Simulation summary

With HSE06, we obtain for GaIn₂PSb₂ (11-20) (space group P3m1) (6.5 Å slab) a conduction band minimum below the vacuum level of 4.31 eV. With PBEsol+DMFT, we obtain for Au₃Cr (space group I4/mmm) a maximum long-time d-shell magnetic moment in the paramagnetic phase of 4.449 μB and a maximum short-time (τ = 0) d-shell moment of 4.517 μB. Calculations on Be₂MgS₃ (0 1 0) (space group Cc) (10.9 Å slab) with WC yield an ionization potential (IP) of 6.21 eV. With PBEsol, we obtain for Ir substituting for Pd in Co3Pd (space group P4/mmm) (1 in 8) a density of states within about 0.4 eV of the Fermi energy of 1.127 states/eV per atom, a spin polarization ratio near the Fermi energy of -58.53 %, a net spin magnetisation per cell of 43.3 μB and a highest spin moment of any atom of 1.796 μB. With r²SCAN, we obtain for PbS₂ (0 0 1) (space group Pnnm) (10.9 Å slab) a conduction band minimum below the vacuum level of 3.81 eV. With HSEsol, we obtain for MoTa₂N₃ (10-11) (space group P-62m) (9.7 Å slab) an electron work function of 4.11 eV. Calculations on ordered Hf₀.₆Zr₀.₄S₁.₂Te₀.₈ (space group Cm) with HSE06+D3(BJ) yield a density of states within about 0.4 eV of the Fermi energy of 0.165 states/eV per atom. Calculations on Zr replacing Al in AlCo₂Si₂ (space group P-3m1) (1 out of 9) with HSE06 (remark: doubtful: it includes the strain energy of another functional's geometry) yield a substitution energy of 0.98 eV. With HSE06, we obtain for ordered Mg₀.₂Zn₀.₈Se₀.₈Te₀.₂ (0 1 0) (space group Imm2) (6.1 Å slab) an ionization potential (IP) of 5.79 eV. With PBEsol, we obtain for a neutral interstitial N atom in Mo₅Nb₇ (space group Cmmm) (calculated in a cell of 24 atoms) a density of states within about 0.4 eV of the Fermi energy of 0.661 states/eV per atom. Calculations on Y2Au2Bi (space group P4/mbm) with PET-OMat-S (machine-learned potential) yield a polycrystalline shear modulus in the Voigt-Reuss-Hill approximation of 22.39 GPa, a Young's modulus E in the Hill approximation of 60.96 GPa, a second-order elastic constant C11 of 94.25 GPa, a second-order elastic constant C12 of 68.40 GPa, a second-order elastic constant C13 of 59.02 GPa and a second-order elastic constant C33 of 97.50 GPa. Calculations on an atomically thin sheet of PtTiSe₄ with vdW-DF3-opt1 yield a conduction band minimum below the vacuum level of 4.97 eV. Calculations on a neutral Ag monovacancy (site 2 of 4) in Ag₂Pt₃ (space group P1) (supercell size: 30 atoms, chemical potential limit: Pt-rich) with r²SCAN yield a formation energy of 1.06 eV. With r²SCAN, we obtain for PdPtLa₂P₂ (space group P-6m2) a unit-cell parameter a of 4.248 Å and a c-axis length of 8.127 Å. With vdW-DF-cx, we obtain for a neutral Ti antisite on the Cu site (12-fold site) in Cu₄Ti₃Si₂ (space group P-62m) (27-atom supercell, elemental reference states) (remark: doubtful: it includes the strain energy of another functional's geometry) a formation energy of 0.62 eV. With HSE06, we obtain for VSc₂C₂ (0 1 0) (space group C2/c) (19.3 Å slab) a density of states within about 0.2 eV of the Fermi energy of 0.421 states/eV per atom. Calculations on Cu2Al4AsPSe4 (space group C222) with PET-OMat-S (machine-learned potential) yield a polycrystalline shear modulus in the Voigt-Reuss-Hill approximation of 32.68 GPa, a Young's modulus E in the Hill approximation of 84.38 GPa, an ω_max(Γ) of the simulation cell of 411.7 cm⁻¹, a CuAl₂AsSe₂–CuAl₂PSe₂ mixing energy (I-4m2 endmembers as reference) of 0.414 meV per atom, a ν_H of 0.291 and an isotropic aggregate V_P of 5.197 km s⁻¹. Calculations on ordered Ba₀.₅Sr₀.₅MgBi₂ (1 0 0) (space group I4mm) (4.6 Å slab) with HSE06 yield a computed E_g (direct) of 0.785 eV. Calculations on NbW₂TiO₈ (space group Cmmm) with r²SCAN yield a mean atomic volume of 11.1 Å^3/atom. Calculations on SrGeOSe₂ (1 0 0) (space group P2₁2₁2₁) (7.0 Å slab) with HISS yield an ionization potential (IP) of 6.40 eV. With r²SCAN, we obtain for Al₅CoRu₄ (1 1 0) (space group P4/mmm) (4.2 Å slab) a net spin moment of 0.41 Bohr magnetons per atom. Calculations on MgZn2V2O8 (space group C2/m) with HISS (remark: doubtful) yield an average electron effective mass of 4.50 m_e. With r²SCAN+rVV10, we obtain for PdCoLaSb₂ (1 1 0) (space group P4/nmm) (4.5 Å slab) a computed electronic band gap of 0.00 eV. With PBEsol, we obtain for AuHfN (0 1 0) (space group Pmmn) (10.1 Å slab) an electron work function of 4.08 eV.